Simulation summary

Formula & Method & Remark & Result \\
\hline
hexagonal Yb$_3$Si$_5$(10$\bar{1}$0) on orthorhombic MoO$_3$(100) & r2SCAN+rVV10 & this method failed a lab check: work of separation & interfacial work of separation 3.19 J m-2 \\
film of orthorhombic BaPd(010) on monoclinic Y$_2$GeO$_5$(20$\bar{1}$) & r2SCAN+rVV10 with HSE06 band edges & this method failed a lab check: a barrier's change between two metals on one substrate & E$_c$ − E$_F$ at the interface 0.85 eV; E$_F$ − E$_v$ at the interface 5.02 eV \\
R-3m CuAlO2(01-12) on P-3m1 SrZn2P2(0001) & r2SCAN+rVV10 & - & interfacial work of separation 0.64 J m-2; minimum interfacial distance 2.13 angstrom; interface dipole -0.51 eV \\
Ce(001)/YF$_3$(001) (β-YF3 type) & r2SCAN+rVV10 & - & interface spacing 2.06 angstrom \\